## monoclinic CaCdBa2Se4 [P2/m], on the lattice of Ba2SrCaSe4
DFT (r2SCAN) results
remark: without LO-TO splitting
maximum zone-center phonon frequency (no LO-TO splitting): 182 cm^-1

## tetragonal GaZnTiHf [I-4m2]
DFT-LDA results
remark: without LO-TO splitting
maximum zone-center phonon frequency (no LO-TO splitting): 261 cm^-1

## monoclinic RuAsSe [P21/c]
DFT (PBEsol) results
remark: without LO-TO splitting
maximum zone-center phonon frequency (no LO-TO splitting): 311 cm^-1

## hexagonal V3N [P6322]
hybrid DFT (HSE06) results
remark: without LO-TO splitting
maximum zone-center phonon frequency (no LO-TO splitting): 692 cm^-1